With HSE06, we obtain for Ge on Si's site next to Zn on Si's site in diamond cubic Si (Fd-3m) (charge 0, spin 1, about Cs symmetry, nucleus: Si with 3 Si at 2.35 to 2.36 Å and 1 Ge at 2.40 Å, 2.4 Å from the atom with the most spin, mean of 2 alike) (remark: the ground state is unsure; the isotropic part lacks core polarization) an isotropic ²⁹Si hyperfine coupling a of -1.34 MHz and an axial ²⁹Si hyperfine coupling b (A∥ = a + 2b) of -2.70 MHz.